Calculated properties

PtNi3Si4 [#6] / AM05 / ΔE_f -0.65 eV atom⁻¹
Mo2Cu [#164] / PW91 / N(E) within ~0.4 eV of E_F 0.938 states/eV per atom
NaAgPdH4 [#129] / WC (remark: doubtful: it includes the strain energy of another functional's geometry) / ΔE_f -0.04 eV atom⁻¹
Fe3Co4Ni5 [#10], [001], [010] shear strain component = +1.5% / MEAM (force field) / strain energy 0.897 meV/atom / shearing stress (τ) 1.701 GPa
SnSiO4 [#4], +1% biaxial strain in (010), no Poisson relaxation / DFT-PBE / electron effective mass 0.55 m_e
PbSe, freestanding sheet, with the lattice vectors of SnSe / DFT-PBE (remark: doubtful: a control may not isolate what it is meant to, or may not be quite as described) / computed direct band gap 1.143 eV
Ge5C [#189], -1% isotropic strain within the (0001) plane / GFN1-xTB (tight binding) / atomic volume 19.4 Å^3/atom
Cd2SnSiO6 [#146] / r²SCAN+D3(BJ) / electron effective mass 0.25 m_e